Computed values

With r2SCAN, we obtain for a neutral Te-on-Se antisite (site 2 of 5) in a sheet of In5GaTeSe5 (36-atom cell) an IP of 5.96 eV.
Calculations on TaWSSe3 (space group P-3m1, no. 164) with optB88-vdW yield an average DOS within approximately ±0.4 eV of the Fermi level of 0.341 states/eV per atom.
Calculations on a (100)-oriented surface of Ta4Rh5 (space group I4/mmm, no. 139) (12.6 Å slab) with PBEsol yield an average DOS within approximately ±0.2 eV of the Fermi level of 0.805 states/eV per atom.
With r2SCAN, we obtain for Sn substituting for Ga in Mn2RhGa (space group F-43m) (1 in 8) (remark: not the ground state) an average DOS within approximately ±0.4 eV of the Fermi level of 0.304 states/eV per atom, a DOS spin polarization near EF of 31.65 %, a total magnetic moment per cell of 65.03 Bohr magnetons and a maximum site-projected spin moment of 4.016 Bohr magnetons.
Calculations on a (110)-oriented surface of NbRhAu (space group I4mm, no. 107) (9.5 Å slab) with r2SCAN yield a theoretical energy band gap of 0.00 eV.
With r2SCAN, we obtain for a (100)-oriented surface of RhPd2Cu5 (space group I4/mmm, no. 139) (9.5 Å slab) a surface energy per unit area of 1.79 J/m².
With PBEsol, we obtain for BeZn3Te2S2 (space group Cmm2, no. 35) (remark: doubtful) a mean electronic dielectric constant ε∞ of 7.450 and a n∞ (orientational average) of 2.729.
With PBEsol, we obtain for Y3UBi4 (space group Pm-3m, no. 221) an average DOS within approximately ±0.4 eV of the Fermi level of 1.047 states/eV per atom, a DOS spin polarization near EF of 79.38 %, a VRH shear modulus G of 29.42 GPa, an isotropic Young's modulus in the Voigt–Reuss–Hill (VRH) scheme of 76.01 GPa, a max. Γ phonon freq. (computed cell) of 152.6 cm⁻¹ and a maximum site-projected spin moment of 2.372 Bohr magnetons.
With HSE06, we obtain for WMo5Al2 (space group P-4m2, no. 115) an average DOS within approximately ±0.4 eV of the Fermi level of 0.358 states/eV per atom.
With PBEsol, we obtain for a Sn substitutional on Al (2-fold site) in BaMn2Al9 (space group P6/mmm, no. 191) (x_Sn = 11.1%) an average DOS within approximately ±0.4 eV of the Fermi level of 0.495 states/eV per atom, a DOS spin polarization near EF of -31.67 %, a total magnetic moment per cell of 2.271 Bohr magnetons and a maximum site-projected spin moment of 1.140 Bohr magnetons.
Calculations on a (110)-oriented surface of monoclinic zirconia (3.6 Å slab) with MACE-MPA-0 (machine-learned potential) yield a surface energy per unit area of 0.94 J/m². Measurements on ZrO2 (monoclinic, P21/c) find a mean surface energy of 1.9 J/m² (surface enthalpy, derived from calorimetric data).
With HSE06, we obtain for the (10-10) surface of Mo2PtC (space group P-3m1) (7.5 Å film) a work function of 4.25 eV.